r2SCAN+rVV10 run on orthorhombic P₂O₅(100)/cubic PbSe(110) junction finished: work of separation W_sep = 0.13 J m-2, minimum distance across the interface d_min = 3.01 Å, dipole potential step across the interface = -0.11 eV
r2SCAN+rVV10 run on trigonal GeO₂(101̄0)/tetragonal Zr₃GeO₈(101) junction finished: work of separation W_sep = 2.74 J m-2, minimum distance across the interface d_min = 1.75 Å, dipole potential step across the interface = 2.58 eV
r2SCAN+rVV10 run on cubic AlAs(110)/orthorhombic SiSe₂(010) junction finished: work of separation W_sep = 0.15 J m-2, minimum distance across the interface d_min = 3.53 Å, dipole potential step across the interface = 0.14 eV
r2SCAN+rVV10 run on tetragonal Ni₂B(101)/cubic NbC(100) junction finished: work of separation W_sep = 3.56 J m-2, minimum distance across the interface d_min = 1.89 Å, CPD = 1.28 eV